Q: What does DFT-r2SCAN give for PdSi3 (No. 194)?
A: The mean atomic volume is 15.9 Å^3/atom.

Task: estimate the DFT-r2SCAN result for Be2P2Zn (No. 115).
Answer: ΔE_f -0.31 eV/atom

Q: What does DFT-r2SCAN give for MgMn2N2 (11-2) (No. 12)?
A: The electron work function is 3.69 eV.

Task: estimate the DFT-r2SCAN result for B2O3 (010) (No. 9).
Answer: IP 7.04 eV